Computed values

[DFT-PBEsol] CaPdSn in Pnma, #62, after r2SCAN structural relaxation, unit cell with b < a < c: product ρλ of resistivity and mean free path (constant mean free path, along a) = 27.6 ×10⁻¹⁶ Ω m², product ρλ of resistivity and mean free path (constant mean free path, along b) = 17.3 ×10⁻¹⁶ Ω m², product ρλ of resistivity and mean free path (constant mean free path, along c) = 16.8 ×10⁻¹⁶ Ω m², product ρλ of resistivity and mean free path (constant mean free path, from the conductivity's mean over directions) = 19.5 ×10⁻¹⁶ Ω m²
[LAK] Pd₃Pb₂As in Cmc2₁, #36, r2SCAN-relaxed structure, c < b < a: product ρλ of resistivity and mean free path (constant mean free path, along a) = 25.9 ×10⁻¹⁶ Ω m², product ρλ of resistivity and mean free path (constant mean free path, along b) = 23.4 ×10⁻¹⁶ Ω m², product ρλ of resistivity and mean free path (constant mean free path, along c) = 22.7 ×10⁻¹⁶ Ω m², product ρλ of resistivity and mean free path (constant mean free path, from the conductivity's mean over directions) = 23.9 ×10⁻¹⁶ Ω m²
[DFT-PBEsol] Ca₃Tl₅ in Cmcm, #63, after r2SCAN structural relaxation, unit cell with b < a < c: product ρλ of resistivity and mean free path (constant mean free path, along a) = 24.4 ×10⁻¹⁶ Ω m², product ρλ of resistivity and mean free path (constant mean free path, along b) = 27.6 ×10⁻¹⁶ Ω m², product ρλ of resistivity and mean free path (constant mean free path, along c) = 24.3 ×10⁻¹⁶ Ω m², product ρλ of resistivity and mean free path (constant mean free path, from the conductivity's mean over directions) = 25.4 ×10⁻¹⁶ Ω m²
[DFT-HSE06] Ca5Au3 in I4/mcm, r2SCAN structure: product ρλ of resistivity and mean free path (constant mean free path, along a) = 22.5 ×10⁻¹⁶ Ω m², product ρλ of resistivity and mean free path (constant mean free path, along c) = 24.8 ×10⁻¹⁶ Ω m², product ρλ of resistivity and mean free path (constant mean free path, from the conductivity's mean over directions) = 23.2 ×10⁻¹⁶ Ω m²
[DFT-PBEsol] Mg₃Au in P6₃cm, #185, geometry optimized at the r²SCAN level: product ρλ of resistivity and mean free path (constant mean free path, along a) = 14.3 ×10⁻¹⁶ Ω m², product ρλ of resistivity and mean free path (constant mean free path, along c) = 19.9 ×10⁻¹⁶ Ω m², product ρλ of resistivity and mean free path (constant mean free path, from the conductivity's mean over directions) = 15.8 ×10⁻¹⁶ Ω m²
[DFT-r2SCAN] SrAg₄Sb₂ in R-3m, #166, geometry optimized at the r²SCAN level: product ρλ of resistivity and mean free path (constant mean free path, along a) = 61.4 ×10⁻¹⁶ Ω m², product ρλ of resistivity and mean free path (constant mean free path, along c) = 75.5 ×10⁻¹⁶ Ω m², product ρλ of resistivity and mean free path (constant mean free path, from the conductivity's mean over directions) = 65.5 ×10⁻¹⁶ Ω m²
[DFT-PBEsol] NiAsSe in P2₁3, #198, geometry optimized at the r²SCAN level: product ρλ of resistivity and mean free path (constant mean free path) = 15.9 ×10⁻¹⁶ Ω m²
[DFT-HSE06] pyrite-type copper diselenide, geometry optimized at the r²SCAN level: product ρλ of resistivity and mean free path (constant mean free path) = 15.2 ×10⁻¹⁶ Ω m²
[DFT-r2SCAN] monoclinic LaPt₂Ge₂ in P2₁/c, #14, r2SCAN-optimized geometry with lattice parameters b < c < a: product ρλ of resistivity and mean free path (constant mean free path, from the conductivity's mean over directions) = 20.9 ×10⁻¹⁶ Ω m²
[RPBE] YPd in Cmcm (remark: not checked against measurements): product ρλ of resistivity and mean free path (constant mean free path, along a) = 13.1 ×10⁻¹⁶ Ω m², product ρλ of resistivity and mean free path (constant mean free path, along b) = 22.5 ×10⁻¹⁶ Ω m², product ρλ of resistivity and mean free path (constant mean free path, along c) = 8.88 ×10⁻¹⁶ Ω m², product ρλ of resistivity and mean free path (constant mean free path, averaged over directions) = 12.9 ×10⁻¹⁶ Ω m²
[DFT-HSE06] YPt2Si in Pnma, r2SCAN structure, axes c < b < a: product ρλ of resistivity and mean free path (constant mean free path, along a) = 38.0 ×10⁻¹⁶ Ω m², product ρλ of resistivity and mean free path (constant mean free path, along b) = 19.6 ×10⁻¹⁶ Ω m², product ρλ of resistivity and mean free path (constant mean free path, along c) = 25.4 ×10⁻¹⁶ Ω m², product ρλ of resistivity and mean free path (constant mean free path, from the conductivity's mean over directions) = 25.7 ×10⁻¹⁶ Ω m²
[DFT-r2SCAN] YCu₂Sn₂ in P4/nmm, #129, geometry optimized at the r²SCAN level: product ρλ of resistivity and mean free path (constant mean free path, along a) = 14.7 ×10⁻¹⁶ Ω m², product ρλ of resistivity and mean free path (constant mean free path, along c) = 20.4 ×10⁻¹⁶ Ω m², product ρλ of resistivity and mean free path (constant mean free path, from the conductivity's mean over directions) = 16.2 ×10⁻¹⁶ Ω m²
[r²SCAN + SOC] LuPdGa in Pnma, #62, after r2SCAN structural relaxation, unit cell with b < a < c: product ρλ of resistivity and mean free path (constant mean free path, along a) = 11.1 ×10⁻¹⁶ Ω m², product ρλ of resistivity and mean free path (constant mean free path, along b) = 12.4 ×10⁻¹⁶ Ω m², product ρλ of resistivity and mean free path (constant mean free path, along c) = 23.6 ×10⁻¹⁶ Ω m², product ρλ of resistivity and mean free path (constant mean free path, from the conductivity's mean over directions) = 14.1 ×10⁻¹⁶ Ω m²
[TASK] Heusler Ni₂HfAl (remark: not checked against measurements): product ρλ of resistivity and mean free path (constant mean free path) = 9.42 ×10⁻¹⁶ Ω m²
[LAK] BaRhGe3 in I4mm, r2SCAN structure: product ρλ of resistivity and mean free path (constant mean free path, along a) = 22.0 ×10⁻¹⁶ Ω m², product ρλ of resistivity and mean free path (constant mean free path, along c) = 16.6 ×10⁻¹⁶ Ω m², product ρλ of resistivity and mean free path (constant mean free path, from the conductivity's mean over directions) = 19.8 ×10⁻¹⁶ Ω m²
[DFT-HSE06] A15 Nb₃Si in Pm-3n, #223, geometry optimized at the r²SCAN level (remark: the lattice has imaginary phonons at 295 K in one or more functionals): product ρλ of resistivity and mean free path (constant mean free path) = 9.70 ×10⁻¹⁶ Ω m²
[DFT-r2SCAN] YCoSi2 in Cmcm, r2SCAN structure, axes c < a < b: product ρλ of resistivity and mean free path (constant mean free path, along a) = 11.2 ×10⁻¹⁶ Ω m², product ρλ of resistivity and mean free path (constant mean free path, along b) = 33.0 ×10⁻¹⁶ Ω m², product ρλ of resistivity and mean free path (constant mean free path, along c) = 8.62 ×10⁻¹⁶ Ω m², product ρλ of resistivity and mean free path (constant mean free path, from the conductivity's mean over directions) = 12.7 ×10⁻¹⁶ Ω m²
[DFT-HSE06] LiPd₂Sn in Fm-3m, #225 (remark: not checked against measurements; the lattice has imaginary phonons at 295 K in one or more functionals): product ρλ of resistivity and mean free path (constant mean free path) = 8.31 ×10⁻¹⁶ Ω m²
[DFT-PBEsol] NiB in Cmcm (remark: not checked against measurements): product ρλ of resistivity and mean free path (constant mean free path, along a) = 14.6 ×10⁻¹⁶ Ω m², product ρλ of resistivity and mean free path (constant mean free path, along b) = 10.9 ×10⁻¹⁶ Ω m², product ρλ of resistivity and mean free path (constant mean free path, along c) = 8.50 ×10⁻¹⁶ Ω m², product ρλ of resistivity and mean free path (constant mean free path, averaged over directions) = 10.8 ×10⁻¹⁶ Ω m²
[LAK] anti-post-perovskite V₃PN, r²SCAN geometry, a < c < b setting: product ρλ of resistivity and mean free path (constant mean free path, along a) = 10.0 ×10⁻¹⁶ Ω m², product ρλ of resistivity and mean free path (constant mean free path, along b) = 18.2 ×10⁻¹⁶ Ω m², product ρλ of resistivity and mean free path (constant mean free path, along c) = 10.6 ×10⁻¹⁶ Ω m², product ρλ of resistivity and mean free path (constant mean free path, from the conductivity's mean over directions) = 12.0 ×10⁻¹⁶ Ω m²
[RPBE] L12 ScIr₃ (remark: not checked against measurements): product ρλ of resistivity and mean free path (constant mean free path) = 6.33 ×10⁻¹⁶ Ω m²
[DFT-r2SCAN] Rh₂B in Pnma, #62, after r2SCAN structural relaxation, unit cell with b < a < c: product ρλ of resistivity and mean free path (constant mean free path, along a) = 11.5 ×10⁻¹⁶ Ω m², product ρλ of resistivity and mean free path (constant mean free path, along b) = 10.9 ×10⁻¹⁶ Ω m², product ρλ of resistivity and mean free path (constant mean free path, along c) = 16.0 ×10⁻¹⁶ Ω m², product ρλ of resistivity and mean free path (constant mean free path, from the conductivity's mean over directions) = 12.4 ×10⁻¹⁶ Ω m²
[DFT-r2SCAN] Rh3P2 in P-4m2, r2SCAN structure (remark: the lattice has imaginary phonons at 295 K in one or more functionals): product ρλ of resistivity and mean free path (constant mean free path, along a) = 16.5 ×10⁻¹⁶ Ω m², product ρλ of resistivity and mean free path (constant mean free path, along c) = 13.5 ×10⁻¹⁶ Ω m², product ρλ of resistivity and mean free path (constant mean free path, from the conductivity's mean over directions) = 15.4 ×10⁻¹⁶ Ω m²
[DFT-PBEsol] alpha-pentatantalum trisilicide, geometry optimized at the r²SCAN level: product ρλ of resistivity and mean free path (constant mean free path, along a) = 18.0 ×10⁻¹⁶ Ω m², product ρλ of resistivity and mean free path (constant mean free path, along c) = 15.6 ×10⁻¹⁶ Ω m², product ρλ of resistivity and mean free path (constant mean free path, from the conductivity's mean over directions) = 17.1 ×10⁻¹⁶ Ω m²